DFT results

compound & symmetry & theory & remark & alloy formation enthalpy from the Amm2 parent compounds Ti$_{2}$TaMoAl$_{8}$ and Ti$_{2}$TaWAl$_{8}$ [meV/atom] \\
\hline
Al$_{16}$WMoTa$_{2}$Ti$_{4}$ & Pm, monoclinic & PET-OMAD-S (machine-learned potential) & doubtful: the cells may differ in a second way, such as a distortion that only some of them made, so their differences needn't come from the stated change & -1.822 \\